First-principles data

When the band of the rock of CH3 bonded to N (mixed with the umbrella of CH3 bonded to Si; the highest in wavenumber of 4 such; one mode per cell) at the reacting site before the step O-H* + O-SiMe2(NMe2)* → (O)2SiMe2* + HNMe2 (earlier: SiMe2(NMe2)2 binds at O-H and loses NMe2 as HNMe2) on OH-terminated amorphous SiO2 (4.1 OH nm⁻²) (supercell cross-section 1.5 nm²) is calculated with rev-vdW-DF2 (remark: not checked against measurements; one small patch, and a learned potential made the glass), the infrared intensity (per cell, field normal to the surface) is 2.5 km/mol. We ran rev-vdW-DF2 on the band of the Ge-H stretch of GeH bonded to three Si (one mode per cell) at the reacting site after the step SiH2Cl2(g) → SiHCl2* + H* (at neighbouring atoms of two dimers in one row (bare Ge and bare Ge)) on bare silicon (001) surface with a 2×1 reconstruction (supercell cross-section 2.4 nm²) (remark: not checked against measurements; the product may have lower forms) and found that its infrared intensity (per cell, field normal to the surface) is 15 km/mol.